{"compound": "otherwise clean germanium (001)-(2×1) surface", "system": "reaction H* + H* → H2(g) (recombinative desorption) at facing atoms of two dimer rows (Ge-H and Sn-H), A = 2.56 nm² per surface cell", "method": "HSE06-D3(BJ)//r²SCAN+rVV10", "remark": "not checked against measurements", "reaction energy including product desorption [eV]": 0.42, "ΔE_rxn (adsorbed products, before desorption) [eV]": 0.42, "desorption energy of the gas-phase product [eV]": 0.01}
{"compound": "alpha-quartz silicon dioxide", "space_group": "P3221", "system": "sulfur–magnesium complex (S_O–Mg_Si), charge -1, spin 1/2, about C1 symmetry, nucleus: O with 2 Si at 1.61 Å, 3.45 Å from the atom with the most spin", "method": "r²SCAN on HSE06 geometries", "remark": "in a test radical the isotropic part was over 25% off the all-electron value", "isotropic ¹⁷O HFCC [MHz]": -2.65, "A_dip(¹⁷O) (A∥ = A_iso + 2A_dip) [MHz]": -0.81}